Calculated properties

monoclinic ZrO2 (P21/c, No. 14), lanthanum–vacancy complex (La_Zr–v_O), charge 0, spin 1/2, on the O site with 3 Zr at a mean 2.09 Å, about C1 symmetry, nucleus: Zr with 6 O at 2.07 to 2.17 Å, 3.6 Å from the atom with the most spin by DFT-HSE06 (remark: hardly checked against measurements for such a metal; much of the isotropic part may be the PAW potential's error; the isotropic part is numerically unsure by about 3 MHz; the orbital term is left out, and may be large; the isotropic part lacks core polarization) → principal ⁹¹Zr hyperfine value (smallest in size) -67.5 MHz, principal ⁹¹Zr hyperfine value (middle in size) -75.4 MHz, principal ⁹¹Zr hyperfine value (largest in size) -110 MHz